DFT results

At the r2SCAN+rVV10 level, Al5Ga4Sb9 [I-4m2] shows an E_form of -0.2 eV/atom.
According to r2SCAN, Er3SmS6 [P2_1/m] has an E_form of -2.4 eV/atom.
At the r2SCAN level, Cu21CoGe3 [Cmcm] shows an E_form of 0.0 eV/atom.
At the r2SCAN level, CdLiNaGeO4 [Pc] shows an E_form of -1.8 eV/atom.
According to r2SCAN+rVV10, SrPd(CN)4 [I4/m] has an E_form of -0.1 eV/atom.
According to HSE06, Pt2Ca11Ge17O48 [P1] has an E_form of -2.1 eV/atom.
At the r2SCAN level, NbSc4Sr2Ba3O13 [P2/m] shows an E_form of -3.4 eV/atom.
At the r2SCAN level, WSmN3 [Pna2_1] shows an E_form of -1.2 eV/atom.
According to r2SCAN, Hf15BaO31 [P1] has an E_form of -3.7 eV/atom.
According to r2SCAN, cerium monosilicide (CeSi) [Cmcm] has an E_form of -0.8 eV/atom.
According to r2SCAN+rVV10, elemental tin (Sn) [P4_32_12] has an E_form of 0.1 eV/atom. Measurements on Sn (gray, Fd-3m) find a formation enthalpy of -2.1 kJ/mol, or -0.0218 eV/atom (298 K, relative to white Sn).
According to PBEsol, NaCl-type thorium(IV) carbide has an E_form of -0.3 eV/atom. When it is measured, the formation enthalpy is -29.6 kcal/mol (single crystal, 298 K).
At the r2SCAN level, tellurium(VI) oxide (TeO3) [Pnma] shows an E_form of -0.9 eV/atom. In the lab, TeO3 (R-3c) shows a formation enthalpy of -348 kJ/mol (298 K).
At the r2SCAN level, Ni3Sc5 [P6_3/mcm] shows an E_form of -0.3 eV/atom.
At the r2SCAN level, Al34(NH)4(NH2)N31 [Cm] shows an E_form of -1.5 eV/atom.
At the r2SCAN+U level, Mo7Mg3O24 [P-1] shows an E_form of -2.1 eV/atom.
At the r2SCAN+U level, lithium metavanadate (LiVO3) [Pca2_1] shows an E_form of -2.4 eV/atom.
According to r2SCAN, Lu8Si4O19(O2) [P1] has an E_form of -3.5 eV/atom.
According to r2SCAN+rVV10, Re2Zn4Te5O26 [P-3] has an E_form of -1.3 eV/atom.
At the r2SCAN+rVV10 level, Al2SrSi4S12 [P4/mcc] shows an E_form of -1.1 eV/atom.
At the r2SCAN+rVV10 level, TaGaCs2Se5 [C2] shows an E_form of -1.2 eV/atom.
At the r2SCAN+rVV10 level, GaCuAgBS4 [P222_1] shows an E_form of -0.5 eV/atom.
According to r2SCAN, magnesium scandium selenide (MgSc2Se4) [P6_122] has an E_form of -1.8 eV/atom.
According to r2SCAN, Be2SrSiO5 [P31c] has an E_form of -3.0 eV/atom.
According to HSEsol, SnAl2BeN4 [Pmc2_1] has an E_form of -1.0 eV/atom.
According to r2SCAN, Mn2Co3Sb4 [P42/m] has an E_form of -0.1 eV/atom.
According to r2SCAN, Ni2CuAl3 [P-3m1] has an E_form of -0.5 eV/atom.
According to r2SCAN+rVV10, In2SiO5 [Pnnm] has an E_form of -2.3 eV/atom.
According to r2SCAN, Pd6Ba9O2 [R-3] has an E_form of -1.0 eV/atom.
According to r2SCAN, BeCdS2 [I-42d] has an E_form of -1.0 eV/atom.
According to r2SCAN+rVV10, K2NiF4-type Rb2MgF4 [I4/mmm] has an E_form of -3.4 eV/atom.
According to r2SCAN, Sr2MnTiO6 [P4/mbm] has an E_form of -3.0 eV/atom.